Computed values

Within r2SCAN on r2SCAN+rVV10 geometries, a substrate-free Hf0.5Zr0.5O2 film 6 cation layers thick, cut parallel to the (101) plane of the tetragonal P42/nmc crystal (indexed on a 3.6 × 3.6 × 5.2 Å cell, Hf and Zr in alternate planes, bare, doped with 1 Sr for Hf and 1 O vacancy per 45 Å² cell, dopants in the middle layers) (remark: not checked against measurements; the doped film is only metastable) is found to have a solution energy E_sol referenced to NaCl-type SrO and monoclinic HfO2 of 1.281 eV per Sr and a magnitude of the dopant-induced change in the vacuum potential step across the slab of 0.14 eV.
a substrate-free ZrO2 film 6 cation layers thick, cut parallel to the (101) plane of the tetragonal P42/nmc crystal (planes indexed in a 3.6 Å × 3.6 Å × 5.2 Å cell, no surface passivation, 1 substitutional Sr (Zr site, 2nd cation layer) and 1 vacant O site per 45 Å² cell) was studied in r2SCAN on r2SCAN+rVV10 geometries (remark: not checked against measurements), where its solution energy E_sol referenced to NaCl-type SrO and monoclinic ZrO2 equals -0.631 eV per Sr and its change in vacuum-level offset upon doping (face nearer the dopants minus far face) equals -0.85 eV.